Computed values

DFT-LDA predicts that Ni₃Fe₅ (No. 21) has a total magnetic moment per atom of 1.85 μB per atom. Measurements on Fe0.625Ni0.375 (alloy) find a saturation moment per atom of 1.914 μB (2 K, mean moment, mainly fcc).
DFT (r2SCAN) predicts that BiTaNa₂O₆ (No. 123) (remark: doubtful) has a near-Fermi-level density of states (DOS, window half-width ≈ 0.2 eV) of 0.101 states/eV per atom.
DFT (PBEsol) gives PdPtSe2 (P-3m1) a volumetric mass density of 10.51 g/cm^3, a mean nearest-neighbour distance of 2.617 Å, a length of lattice vector a of 3.876 Å, a unit cell dimension c of 5.579 Å and a ⟨dNN⟩ (Se site, 6-fold coordination) of 2.637 Å.
DFT (PBEsol) predicts that Ge₃SiO₈ (No. 12) (-2.4% uniaxial deformation along [100]) has a cell volume per atom of 8.9 Å³/atom.